DFT results

We ran mBJ on cubic perovskite TlMnF<sub>3</sub> (uniaxial strain ε = -2% along [001]) (remark: doubtful) and found that its hole conductivity effective mass (directional harmonic mean) is 4.638 m_0.
We ran SevenNet-l3i5 (machine-learned potential) on Fe<sub>2</sub>NiAl<sub>2</sub>B<sub>2</sub> (space group Cmmm) and found that its volume per atom is 10.1 Å³/atom.
We ran OFR2 on Mg<sub>3</sub>GaN<sub>3</sub> (space group P6<sub>3</sub>/mmc) and found that its m<sub>e</sub>* is 0.15 m_0.
When SnPb<sub>14</sub>Si (space group R3m) is calculated with DFT (r2SCAN), the electronic density of states near the Fermi level (within about 0.4 eV) is 0.269 states/eV per atom.
We ran mBEEF on NbW<sub>2</sub>Mo<sub>3</sub>Co<sub>7</sub> (space group R3m) and found that its electronic density of states near the Fermi level (within about 0.4 eV) is 0.999 states/eV per atom, its spin polarization near E<sub>F</sub> is -12.50 % and its largest on-site spin moment is 1.811 μB.
We ran MACE-MPA-0+D3(BJ) (machine-learned potential) on Sc2STe2 (space group Cm) and found that its bulk modulus B<sub>0</sub> is 27 GPa.
We ran PBEsol+D3(BJ) on CClN (space group Pmmn) and found that its lowest zone-centre optic mode frequency (negative when imaginary) is 68.80 cm^-1.
When MgAg2TeSe4 (space group Imma) (Imma order with 62% unlike pairs) is calculated with SCAN+rVV10 (remark: doubtful: it includes the strain energy of another functional's geometry), the heat of formation is -0.37 eV atom⁻¹.
When C<sub>2</sub>Br<sub>4</sub> (space group P2<sub>1</sub>/c) (P = 2 GPa) is calculated with r²SCAN+D3(BJ), the m<sub>e</sub>* is 1.26 m_0.
We ran OFR2 on V4AlB5 (space group Amm2) (at 3 GPa) and found that its calculated band gap is 0.00 eV.
When half-Heusler LiInSn is calculated with DFT-PBEsol, the bulk modulus B<sub>0</sub> is 40 GPa.
When a sheet of PbI<sub>2</sub> (+0.5% in-plane biaxial strain) is calculated with DFT-PBEsol, the m<sub>e</sub>* is 0.25 m_0.